Simulation summary

Compound, Case, Theory, Remark, Energy change on ligand uptake [eV]
amorphous ZrF4, "reaction ZrH* + F* + H2(g) → ZrH2* + HF(g) at a top Zr atom (originally bonded to 6 F), 1.39 nm² cell", RPBE//r2SCAN+rVV10, not checked against measurements; one site of one small amorphous model, 2.36
fluorinated rutile SnO2(110) surface with F coverage of 9.3 nm⁻², "reaction Sn(OiPr)2* + F* + iPrOH(g) → Sn(OiPr)3* + HF(g) at a top Sn atom (originally bonded to 5 O and 1 F), 1.29 nm² cell", HSE06-D3(BJ)//r2SCAN+rVV10, not checked against measurements; a state may be metastable; sensitive to the slab's thickness, 0.53
"fluorinated monoclinic ZrO2(-111), with 18.0 F per nm²", "reaction Zr(HCOO)* + F* + HCOOH(g) → Zr(HCOO)2* + HF(g) at a top Zr atom (originally bonded to 6 F; already out on the surface, 6.4 Å from its lattice site), in a rebuilt form of the surface, 1.33 nm² cell", ωB97M-V//r2SCAN+rVV10, "not checked against measurements; includes a rearrangement of the surface; the surface has many rebuilt forms, and lower ones may exist; the surface is metastable, as it has a lower form", -0.44
ScF3(100) at its fivefold site, "reaction Sc(CF3COO)* + F* + CF3COOH(g) → Sc(CF3COO)2* + HF(g) at a top Sc atom (originally bonded to 5 F), 1.62 nm² cell", HSE06-D3(BJ)//r2SCAN+rVV10, not checked against measurements; a state may be metastable; includes a rearrangement of the surface, -0.04
SnF4(001), "reaction Sn* + F* + HBr(g) → SnBr* + HF(g) at a top Sn atom (originally bonded to 6 F), 1.65 nm² cell", rev-vdW-DF2//r2SCAN+rVV10, not checked against measurements, -0.53
α-AlF3(01-12) at its sixfold-coordinated site, "reaction Al* + F* + H2O(g) → Al(OH)* + HF(g) at a top Al atom (originally bonded to 6 F), 1.92 nm² cell", r2SCAN+rVV10, not checked against measurements, 0.09
MgF2(110) surface, "reaction Mg* + F* + C2H6(g) → Mg(C2H5)* + HF(g) at a top Mg atom (originally bonded to 5 F), 1.58 nm² cell", ωB97M-V//r2SCAN+rVV10, not checked against measurements, 3.57
(01-12) surface of GaF3 with one extra GaF3 unit, "reaction Ga* + TMEDA(g) → Ga(TMEDA)* (TMEDA = tetramethylethylenediamine) at the added Ga atom (originally bonded to 6 F), 2.01 nm² cell", HSE06-D3(BJ)//r2SCAN+rVV10, not checked against measurements, -3.09